Computed values

| Crystal | Symmetry | Functional | Result |
|---|---|---|---|
| Tl2CdGeTe4 | I-42m, no. 121 | r²SCAN+rVV10 | lowest optic-mode frequency ω_opt,min 27 cm-1; highest Γ-point phonon frequency including LO–TO splitting 225 cm-1; frequency ω for in-phase motion of thallium and its periodic copies 41 cm-1 |
| KGaGe | P63/mmc, no. 194 | r²SCAN+rVV10 | lowest optic-mode frequency ω_opt,min 44 cm-1; highest Γ-point phonon frequency including LO–TO splitting 289 cm-1; frequency ω for in-phase motion of potassium and its periodic copies 106.3 cm-1 |